Simulation summary

Task: estimate the transition-state theory on rev-vdW-DF2//r²SCAN+rVV10 (no better than guessing on published processes) result for the initial uptake of MoCl5 after the inhibitor (dimethylamino)trimethylsilane (100 Pa; a layer with a one-molecule gap in each cell wherever it stays) on amorphous Si3N4 with 4.3 NH2 and 4.3 NH per nm² versus amorphous SiO2 with 4.1 OH per nm² (precursor at 10 Pa) (remark: this method missed its lab check on sticking probabilities; first steps on ideal surfaces, not a film's selectivity; one patch of a glass that a learned potential made; the slab has a lower form; this approach missed its lab check on selectivity).
Answer: log10 of the uptake rate on Si3N4 over that on SiO2 (250 °C) 8.4